Calculated properties

crystal	space group	case	functional	remark	result	measured
(110) chalcopyrite CuInSe2 surface	I-42d	4.1 Å film	GGA-PBE	-	computed lowest direct band-gap energy E_dir 1.203 eV	bulk CuInSe2 (chalcopyrite, I-42d): band gap = 1.04 eV
Y2CeH9	P-3m1	V_Y^0 center, 36-atom cell	GGA-PBEsol	-	average displacement of first-nearest-neighbor atoms away from the defect site 0.085 Å; largest displacement of a host atom 0.306 Å	-
NbPbS2	P63/mmc	-	DFT-LDA	-	density of states within about 0.4 eV of the Fermi energy 0.295 states/eV per atom	-
SnSTe	P3m1	Te_S^0 center (site 1 of 2), 24-atom cell, from the pure elements	MACE-MPA-0 (machine-learned potential)	doubtful: it includes the strain energy of another functional's geometry	E_form 0.49 eV	-
stannite Cu2CdGeSe4	I-42m	(100) surface, 8.6 Å film	GGA-PBEsol	-	electron affinity χ 4.76 eV	-
Ga3AlAs2PSb	Pm	-	PW91	doubtful: the gap is so narrow that the bands may be inverted	electron effective mass 0.04 m₀	-
BiTeCl	P63mc	neutral Bi-on-Te antisite, under -1% of biaxial strain in the (0001) plane (on the ordered crystal's own axes), 24-atom cell	PBE+D3(BJ)	-	average displacement of first-nearest-neighbor atoms away from the defect site -0.028 Å; largest displacement of a host atom 0.068 Å	-
ordered BaSe0.5S0.5	P4/mmm	-	PBEsol+D3	-	Debye temperature (elastic) 232.6 K	-